Simulation summary

| formula | case | theory | remark | C_Q (e²qQ/h) of ⁷¹Ga [MHz] |
|---|---|---|---|---|
| a-InGaZnO₄ at a low density of 5.24 g/cm³ | Ga atom (bonded to 4 O at 1.80 to 1.91 Å), quenched, defect-free, sample ID 6 | r2SCAN with semicore states | such values missed their lab check; a learned potential made the glass | -21.0 |